Computed values

interface between Ir3W and amorphous HfO2 by r2SCAN meta-GGA (remark: a learned potential made the glass; this method failed a lab check: effective work function on HfO₂) => metal gate effective work function 4.693 eV
interface between crystalline Ir3Hf and amorphous HfO2, with 7 interfacial O atoms per nm² by r2SCAN meta-GGA (remark: a learned potential made the glass; this method failed its lab check) => metal gate effective work function 5.236 eV
interface between Ba3Re and amorphous SiO2 by r2SCAN meta-GGA (remark: a learned potential made the glass) => metal gate effective work function 2.673 eV, metal work function after separation from the dielectric 2.317 eV
interface between crystalline Ti3MoN4 and amorphous ZrO2, with 4.5 interfacial O atoms per nm² by r2SCAN meta-GGA (remark: a learned potential made the glass; this method failed its lab check) => metal gate effective work function 4.841 eV
interface between Zr3Mo and amorphous HfSiO4 by r2SCAN meta-GGA (remark: a learned potential made the glass; this method failed a lab check: effective work function on HfO₂) => metal gate effective work function 3.946 eV
largely disordered Cu3Zr on amorphous ZrO2 with 7 O/nm² between them by r2SCAN meta-GGA (remark: a learned potential made the glass; this method failed its lab check) => metal gate effective work function 3.934 eV
interface between crystalline TaWN2 and amorphous Al2O3 by r2SCAN meta-GGA (remark: a learned potential made the glass; this method failed its lab check) => metal gate effective work function 4.983 eV
interface between crystalline HfNb and amorphous HfO2, with 7 interfacial O atoms per nm² by r2SCAN meta-GGA (remark: a learned potential made the glass; this method failed its lab check) => metal gate effective work function 3.710 eV
interface between Co3Lu and amorphous HfO2 by r2SCAN meta-GGA (remark: a learned potential made the glass; this method failed a lab check: effective work function on HfO₂) => metal gate effective work function 3.608 eV
interface between crystalline W3Zr and amorphous HfO2, with 4.5 interfacial O atoms per nm² by r2SCAN meta-GGA (remark: a learned potential made the glass; this method failed its lab check) => metal gate effective work function 3.873 eV
interface between largely disordered Pb3Zr and amorphous HfO2, with 7 interfacial O atoms per nm² by r2SCAN meta-GGA (remark: a learned potential made the glass; this method failed its lab check) => metal gate effective work function 4.468 eV
interface between Fe3Hf and amorphous HfO2 by r2SCAN meta-GGA (remark: a learned potential made the glass; this method failed a lab check: effective work function on HfO₂) => metal gate effective work function 3.692 eV
interface between largely disordered Al and amorphous HfO2, with 4.5 interfacial O atoms per nm² by r2SCAN meta-GGA (remark: a learned potential made the glass; this method failed its lab check) => metal gate effective work function 3.543 eV
interface between crystalline Mo3WC4 and amorphous ZrO2 by r2SCAN meta-GGA (remark: a learned potential made the glass; this method failed its lab check) => metal gate effective work function 4.312 eV
interface between crystalline HfTiC2 and amorphous HfO2 by r2SCAN meta-GGA (remark: a learned potential made the glass; this method failed its lab check) => metal gate effective work function 4.673 eV
interface between crystalline Ni and amorphous HfSiO4 by r2SCAN meta-GGA (remark: a learned potential made the glass; this method failed its lab check) => metal gate effective work function 4.835 eV
RuTi on amorphous HfO2 by r2SCAN meta-GGA (remark: a learned potential made the glass; this method failed a lab check: effective work function on HfO₂) => metal gate effective work function 3.850 eV
interface between crystalline Ta3Ru and amorphous ZrO2, with 7 interfacial O atoms per nm² by r2SCAN meta-GGA (remark: a learned potential made the glass; this method failed its lab check) => metal gate effective work function 4.181 eV
interface between NiPt and amorphous SiO2 by r2SCAN meta-GGA (remark: a learned potential made the glass) => metal gate effective work function 4.743 eV, metal work function after separation from the dielectric 4.973 eV, unrelaxed W_sep 0.541 J m⁻²
crystalline Mo3NbN4 on amorphous ZrO2 with 4.5 O/nm² between them by r2SCAN meta-GGA (remark: a learned potential made the glass; this method failed its lab check) => metal gate effective work function 4.727 eV
interface between BiCd and amorphous Al2O3 by r2SCAN meta-GGA (remark: a learned potential made the glass; this method failed a lab check: effective work function on HfO₂) => metal gate effective work function 4.090 eV
interface between largely disordered La3Lu and amorphous ZrO2, with 4.5 interfacial O atoms per nm² by r2SCAN meta-GGA (remark: a learned potential made the glass; this method failed its lab check) => metal gate effective work function 3.258 eV
interface between Ni3Bi and amorphous ZrO2 by r2SCAN meta-GGA (remark: a learned potential made the glass; this method failed a lab check: effective work function on HfO₂) => metal gate effective work function 4.216 eV
interface between crystalline NbTiN2 and amorphous Al2O3, with 4.5 interfacial O atoms per nm² by r2SCAN meta-GGA (remark: a learned potential made the glass; this method failed its lab check) => metal gate effective work function 5.085 eV